Calculated properties

## tetragonal gadolinium fluorosulfide (P4/nmm), neutral vacancy on the sulfur sublattice, 24-atom cell, μi = μi(pure element)
r²SCAN results
defect formation enthalpy ΔHf: 4.64 eV

## trigonal Sr3Ti2SnO9 (P-3m1), neutral vacancy on the strontium sublattice (site 1 of 2), 30-atom cell, μi = μi(pure element)
PET-OMat-S (machine-learned potential) results
defect formation enthalpy ΔHf: 8.40 eV

## tetragonal Hf2PtSi2 (P4/mbm), neutral vacancy on the platinum sublattice, 40-atom cell, μi = μi(pure element)
PET-OMAD-S (machine-learned potential) results
defect formation enthalpy ΔHf: 3.51 eV

## SrLa4Te5 (I4/mmm), neutral Sr interstitial, 30-atom cell, from the pure elements
PET-OMat-S (machine-learned potential) results
defect formation enthalpy ΔHf: 4.08 eV

## monoclinic Ti4Nb3 (P21/m), neutral vacancy on the titanium sublattice (site 2 of 4), supercell of 28 atoms, under niobium-rich conditions
r²SCAN+D3(BJ)-ATM results
defect formation enthalpy ΔHf: 1.77 eV

## tetragonal ZrTaIr6 (P4/mmm), neutral zirconium-on-tantalum antisite defect, 32-atom cell, μi = μi(pure element)
r²SCAN+SOC results
defect formation enthalpy ΔHf: -0.15 eV

## rhombohedral Hf2ZnC (R-3m), neutral vacancy on the zinc sublattice, 28-atom cell, μi = μi(pure element)
r²SCAN results
defect formation enthalpy ΔHf: 1.64 eV

## trigonal CsMnBiCl6 (P312), neutral cesium self-interstitial, 27-atom cell, μi = μi(pure element)
HSE06 results
remark: doubtful: it includes the strain energy of another functional's geometry
defect formation enthalpy ΔHf: -0.57 eV

## In2Al2P3As (Fmm2), neutral In interstitial, 32-atom cell, from the pure elements
PBEsol results
defect formation enthalpy ΔHf: 3.90 eV

## Y2MnS4 (Cmc21), neutral S vacancy (site 3 of 4), 28-atom cell, from the pure elements
PBEsol results
remark: not the ground state
defect formation enthalpy ΔHf: 3.75 eV

## trigonal Fe2Ni7 (P-31m), neutral nickel-on-iron antisite defect, supercell of 27 atoms, under nickel-rich conditions
HSE06 results
remark: doubtful: it includes the strain energy of another functional's geometry
defect formation enthalpy ΔHf: -0.60 eV

## tetragonal Ti4MoNi (P4/mmm), neutral vacancy on the molybdenum sublattice, 24-atom cell, μi = μi(pure element)
r²SCAN results
defect formation enthalpy ΔHf: 1.37 eV